First-principles data

Crystal, Symmetry, System, Method, Remark, Result
langasite Ba₃Fe₃Si₂TaO₁₄, -, "neutral vacant O site (Va_O) (site 1 of 3), 46-atom cell", DFT-PBEsol, not the ground state, computed largest energy gap near the Fermi level 0.408 eV; computed HOMO-LUMO energy gap ΔE_HL 0.408 eV
cubic Zr₂C, Fd3̄m, -, DFT-r2SCAN, -, mean density of states in a window of roughly ±0.4 eV centred on E_F 0.390 states/eV per atom